First-principles data

Q: What does PBE0-D3(BJ) give for the gas-phase reaction AlH2(SiH3) → AlH2 + SiH3?
A: The Al-Si distance to the leaving ligand in the reactant is 2.456 Å, the total Wiberg-Mayer bond order to the leaving ligand is 0.97, the relaxed force constant of the bond that breaks is 131 N/m, the Bader charge on the leaving ligand in the reactant is -0.65 e and the electronic dissociation energy to unrelaxed fragments is 294 kJ/mol.